First-principles data

Task: estimate the DFT-r2SCAN result for an O atom (bonded to 3 In; to 4 In without the defect; 2.84 Å from the defect) at an O vacancy holding one H (charge +1; as H on metal; the missing O was bonded to 1 In and 3 Zn; nearest metals Zn at 2.0 Å, Zn at 2.1 Å, Zn at 2.4 Å, In at 2.5 Å and In at 3.0 Å) in amorphous multicomponent oxide with In, Ga and Zn cations in a mole ratio of 3:1:1 (remark: such values missed their lab check; a learned potential made the glass).
Answer: ¹⁷O quadrupolar coupling constant C_Q 4.56 MHz and EFG asymmetry parameter η 0.23

Q: What does HSE06 on r2SCAN+rVV10 geometries give for polar orthorhombic (Pca21) Hf0.5Zr0.5O2 with In on 12.5% of the cation sites and Ta on 12.5% of the cation sites (stress-free, one quasi-random Hf12Zr12In4Ta4O64 cell, uniform polarization reversal with the polar and spacer layers swapping roles) (remark: not checked against measurements; may be too low, as this method's own top may lie elsewhere)?
A: The polarization reversal barrier is 19.8 meV per formula unit.

Task: estimate the DFT-PBEsol result for polar orthorhombic (Pca21) HfO2 with Mg on 3.12% of the cation sites and compensating vacancies on 1.56% of the O sites ((111) film at +1% biaxial strain, one quasi-random Hf31MgO63 cell, uniform polarization reversal with oxygen crossing the cation planes, through Pbcm) (remark: not checked against measurements).
Answer: polarization reversal barrier 164.6 meV per formula unit, end-point energy difference of the switching path (final minus initial) at fixed dopant arrangement -0.7 meV per formula unit and ferroelectric polarization P_s along c, half of the total reversal 2P_s 67.8 μC/cm2

Task: estimate the DFT-HSE06 result for a Ge–N defect pair (GeSi–NO) in α-quartz silica [P3₂21, #154] (charge 0, spin 1/2, about C1 symmetry, nucleus: O with 2 Si at 1.61 Å, 3.13 Å from the atom with the most spin).
Answer: ¹⁷O principal hyperfine coupling constant (smallest in magnitude) -0.45 MHz, ¹⁷O HFC principal value A_ii (second largest in magnitude) -0.47 MHz, ¹⁷O principal hyperfine coupling constant (largest in magnitude) -2.60 MHz and core contribution to the ¹⁷O Fermi contact term 0.34 MHz